{"formula": "Li3NiIr5Zn", "sg": "P1", "xc": "DFT (r2SCAN)", "volume per atom [Å³/atom]": 13}